At the ωB97M-V//r2SCAN+rVV10 level, the ligand transfer Cl* + Ga(CH3)3 → CH3* + GaCl(CH3)2, which hands CH3 to a top Hf atom (originally bonded to 4 O and 3 Cl) on m-HfO₂(-111) chlorinated to 9.2 Cl per nm² (simulation cell with a 1.31 nm² cross-section parallel to the surface) (remark: not checked against measurements; includes the strain of a crowded layer) shows an adsorption energy before reaction (negative if bound) of -0.54 eV.
At the r2SCAN+rVV10 level, the reaction O-AlCl(OH)* + H2O → O-Al(OH)2* + HCl (co-reactant's ligand exchange; following O-H* + AlCl3 → O-AlCl2* + HCl and then O-AlCl2* + H2O → O-AlCl(OH)* + HCl; the grafted Al is bonded to one O and one OH of the surface) on α-cristobalite SiO2(101) with 4.9 single silanols per nm² (1.63 nm² cell) (remark: not checked against measurements) shows an adsorption energy before reaction (negative if bound) of -0.99 eV, a reaction energy (from the separated reactants to the separated products) of 0.34 eV, a reaction energy (from the separated reactants to the adsorbed products, before desorption) of -0.24 eV and a desorption energy of the gaseous product of 0.58 eV.
At the rev-vdW-DF2//r2SCAN+rVV10 level, the reaction AsH2C(CH3)3(g) + Cl* → AsHC(CH3)3* + HCl(g) (exchange with a surface group; the molecule's H atom bonds to the surface group's Cl atom, and the rest of the molecule stays on the surface) at a surface Ga atom on otherwise clean c(4×4)α-reconstructed GaAs(001) (an adjacent As H-terminated, middle dimer in its block, cell 1.28 nm²) (remark: not checked against measurements) shows an adsorption energy before reaction (negative if bound) of -0.91 eV and a reaction energy (from the separated reactants to the separated products) of 0.25 eV.
According to r2SCAN+rVV10, the reaction PH2C(CH3)3(g) → PH2* + C(CH3)3* (dissociative adsorption; PH2 goes to the Ge rest atom and C(CH3)3 to the Ge adatom) at an adatom and the nearest rest atom (bare Ge and bare Ge) on clean Ge(111)-(2×2) with adatoms (cell cross-section 1.66 nm² parallel to the surface) (remark: not checked against measurements) has an adsorption energy before reaction (negative if bound) of -0.82 eV.
At the HSE06-D3(BJ)//r2SCAN+rVV10 with a CCSD(T) cluster correction level, the etch step (*Si)(*SiH)2Si• + CH2F2(g) → (*Si)(*SiH)2SiF + CH2F(g) (the dangling bond taking F from CH2F2) on H-Si(110) surface with each top Si atom singly terminated (computational cell spanning 1.25 nm² in the surface plane) (remark: not checked against measurements) shows an adsorption energy before reaction (negative if bound) of -0.13 eV, a reaction energy (from the separated reactants to the separated products) of -0.60 eV, a reaction energy (from the separated reactants to the adsorbed products, before desorption) of -0.71 eV and a desorption energy of the gaseous product of 0.11 eV.